HSE06-D3(BJ)//r2SCAN+rVV10 gives the reaction Si-H* + SiH2(NEt2)2 → Si-SiH2(NEt2)* + HNEt2 (ligand exchange on a hydrogen-ended surface) on Si(111):H (one H per top-layer Si) (1.15 nm² supercell) (remark: not checked against measurements) an activation barrier (from the adsorbed state) of 0.96 eV, a transition-state energy (relative to the separated reactants) of 0.24 eV, a reverse barrier (from the adsorbed products) of 0.68 eV and an overall barrier (largest rise from any state to a later one, desorption included) of 0.96 eV. RPBE//r2SCAN+rVV10 gives the reaction O-HfI3* + H2S → O-HfI2(SH)* + HI (co-reactant's ligand exchange; following O-H* + HfI4 → O-HfI3* + HI; the grafted Hf is bonded to one O and one OH of the surface) on OH-terminated α-cristobalite SiO₂(101), 4.9 single SiOH/nm² (1.63 nm² surface cell) (remark: r2SCAN+rVV10 missed its lab check on barriers) an activation barrier (from the adsorbed state) of 0.98 eV, a transition-state energy (relative to the separated reactants) of 0.79 eV, a reverse barrier (from the adsorbed products) of 0.21 eV and an overall barrier (largest rise from any state to a later one, desorption included) of 0.98 eV.